Calculated properties

A (1 1 0) slab of Sn₄Pd (Ccce, #68) (film thickness 11.2 Å) was studied in r²SCAN, where its E_surf equals 0.55 J/m².

Within revPBE, GeSi₂N₄ (Pm, #6) is found to have an atomic volume of 11.5 Å3/atom.

antifluorite PtK₂Cl₆ (Fm3̄m, #225) was studied in HSE06@PBE, where its calculated widest DOS gap near the Fermi level E_F equals 3.195 eV and its calculated energy gap between occupied and unoccupied states equals 3.195 eV.

Within GGA-PBEsol, a two-dimensional crystal of ordered In₀.₅Ga₀.₅Te is found to have an E_form of -0.28 eV atom⁻¹.